InGaZnO4 (space group P2/m), interstitial O, with its cations ordered, net spin 0 μB at charge +2 and 1 μB at charge +1 | r2SCAN (remark: one charge would lose its carrier to a band) | mass-weighted displacement ΔQ between the charge states (+2/+1): 9.43 amu^½ Å | largest displacement of an atom between the charge states (+2/+1): 0.93 Å
HfSiO4 (space group I41/amd), vacancy of Si, net spin 1 μB at charge -3 and 0 μB at charge -4, in a metastable form at charge -4 | HISS (remark: one charge is never the lowest (negative U)) | mass-weighted displacement ΔQ between the charge states (-3/-4): 4.65 amu^½ Å | largest displacement of an atom between the charge states (-3/-4): 0.28 Å
4H-SiC (space group P63mc), Cl on C's site next to a vacancy of C, on the hexagonal site of C and the hexagonal site of C, net spin 1 μB at charge +2 and 0 μB at charge +1, in a metastable form at charge +2 | HISS | mass-weighted displacement ΔQ between the charge states (+2/+1): 1.55 amu^½ Å | largest displacement of an atom between the charge states (+2/+1): 0.25 Å
monoclinic HfO2 (space group P21/c), interstitial Ti, net spin 0 μB at charge +4 and 1 μB at charge +3 | r2SCAN | mass-weighted displacement ΔQ between the charge states (+4/+3): 3.55 amu^½ Å | largest displacement of an atom between the charge states (+4/+3): 0.28 Å
α-quartz SiO2, Cr dopant on a Si site, net spin 1 μB at charge +1 and 2 μB at charge 0 | r2SCAN | mass-weighted displacement ΔQ between the charge states (+1/0): 1.40 amu^½ Å | largest displacement of an atom between the charge states (+1/0): 0.09 Å
an O vacancy near the interface of amorphous SiO2 on monolayer MoS2, 1.8 Å into the amorphous SiO2 from interface 1, at a site bonded to 2 Si | HSE06+D3(BJ) (remark: one site in one model; one charge is only metastable; not converged with the cell's size; this method missed its lab check; includes rebonding) | mass-weighted displacement ΔQ between the charge states (+1/0): 52.7 amu^½ Å
beta-Si3N4, H interstitial, net spin 0 μB at charge +1 and 1 μB at charge 0, in a metastable form at charge 0 | DD-r2SCAN (remark: one charge is never the lowest (negative U)) | mass-weighted displacement ΔQ between the charge states (+1/0): 2.05 amu^½ Å | largest displacement of an atom between the charge states (+1/0): 0.19 Å
diamond-cubic Ge (space group Fd-3m), Fe on Ge's site, net spin 2 μB at charge 0 and 3 μB at charge -1, in a metastable form at charge -1 | r2SCAN (remark: the spin is unsure; may be a broken-symmetry spin state; a lower electronic state was found; depends on the cell's size) | mass-weighted displacement ΔQ between the charge states (0/-1): 2.85 amu^½ Å | largest displacement of an atom between the charge states (0/-1): 0.09 Å